Compound, Space group, Theory, Remark, Result
Ir2TiY, "P4/mmm, No. 123", DFT-r2SCAN, -, electron-phonon resistivity at 300 K 34.9 micro-ohm cm
CN4Nb4Ti, "P-6m2, No. 187", DFT-HSE06, -, DOS within ~0.2 eV of E_F 0.328 states/eV per atom
Al4CuPtZr2, "Amm2, No. 38", DFT-PBEsol, -, electron-phonon resistivity at 300 K 48.5 micro-ohm cm
FeNiZr4, "P4/mmm, No. 123", DFT-HSE06, doubtful, ΔH_f -0.14 eV atom⁻¹
ScLiZnAl, F-43m, DFT-r2SCAN, -, electron-phonon resistivity at 300 K 19.2 micro-ohm cm
Al5RhZr, "P4/mmm, No. 123", DFT-PBEsol, -, C33 241.0 GPa; C44 72.58 GPa; ν_H 0.246; aggregate compressional wave velocity V_P 6.841 km s⁻¹; transverse acoustic velocity v_T in polycrystalline form 3.972 km s⁻¹; Debye temperature from elastic constants 513.3 K
MgPbSn2Te4, "P2/m, No. 10", DFT-HSE06, doubtful: the gap is so narrow that the bands may be inverted, electron band mass 0.20 m0
AlEr2Ni2, "Immm, No. 71", SevenNet-l3i5 (machine-learned potential), without LO-TO splitting, top zone-centre optical mode 288 cm^-1